* Pt_Ir substitutional defect in amorphous Ir$_{45}$Ta$_{55}$, mean of the per-site values: r2SCAN (remark: a learned potential made the glass) Bader charge of Pt -1.19 e, Bader volume of Pt 18.9 Å³, magnetic moment of Pt 0 μB, distance from Pt to its nearest atom 2.65 Å
* VN (space group P-6m2), Pt migration by the vacancy mechanism, on N's site, paired with a vacancy of N: r2SCAN Bader charge of Pt (in the lowest state) -1.17 e, magnetic moment of Pt (in the lowest state) 0 μB, relaxation volume (in the lowest state) 17.3 Å³, shortest Pt-V distance (in the lowest state) 2.20 Å
* bare (111)-oriented platinum surface, surface Pt atom (bonded to 9 Pt, and to Hf of the adsorbate; 0.1 Å above the adsorbate-free surface's top heavy atom; one of 2 alike) beside intact adsorbed Hf(NMe2)4, adsorption density 0.94 nm⁻²: r2SCAN on r2SCAN+rVV10 geometries Bader charge of Pt (ground state) -0.29 e, Bader charge of Pt (with the core hole, counting its charge) -0.19 e
* columbium carbide (space group Fm$\bar{3}$m, No. 225), point defect $\mathrm{Pt_{Nb}}$: r2SCAN Bader charge of Pt 0.44 e, magnetic moment of Pt 0 μB, relaxation volume 0.1 Å³, shortest Pt-C distance 2.24 Å
* bare GaN(10-10), Pt atom (bonded to 4 C, and to N of the surface) of intact adsorbed Pt(MeCp)Me3, coverage 1.01 per nm²: r2SCAN on r2SCAN+rVV10 geometries (remark: partly dissociated, with a bond stretched by over 18%; at best metastable, as a reacted form is lower) Bader charge of Pt (ground state) 0.59 e, Bader charge of Pt (with the core hole, counting its charge) 0.56 e, adsorbate's gain of Bader electrons with the core hole (which overstates the charge transfer) 0.34
* Mo (space group Im-3m), cleavage through a sheet of Pt on Mo sites in the (100) plane, 2.52 Pt per nm² or 1 per 4 primitive cells of the plane, neutral cell, cut between atomic planes 1.58 Å apart, with Pt in the crystal before cleaving: r2SCAN (remark: r2SCAN probably overstates the clean faces' magnetism) Bader charge of Pt -1.34 e, shortest Pt-Mo distance 2.781 Å, expansion normal to the sheet -0.01 Å